First-principles data

Crystal	Symmetry	Functional	Remark	Formation energy [eV/atom]
rhombohedral Sn3Si4Ge7	R3m	DFT (PBE)	-	0.09
monoclinic intermetallic Co4Pt2Ni	C2/m	DFT (PBEsol)	-	0.01
monoclinic FeMn3Li4As4O16	Pm	DFT (PBE)	not the ground state	-1.51
monoclinic In2Ga3AlSb6 (indium gallium aluminum antimonide)	Cm	DFT (PBE)	doubtful: it includes the strain energy of another functional's geometry	-0.11